First-principles data

Task: estimate the r²SCAN result for KP4N7 [Pnma].
Answer: rms displacement at 298 K (N, a) 0.078 Å, rms displacement at 298 K (N, b) 0.073 Å and rms displacement at 298 K (N, c) 0.074 Å